compound & system & functional & remark & E$_{seg}$ at the most stable site vs. the same site type in bulk CoSi$_{2}$ (negative if bound) [eV] \\
\hline
Σ5 (310)[001] symmetric tilt grain boundary in fluorite CoSi$_{2}$ with Ni at the Co site & segregant areal density 1.12 nm^-2 & r²SCAN & not checked against measurements; a lower structure may exist & -0.13 \\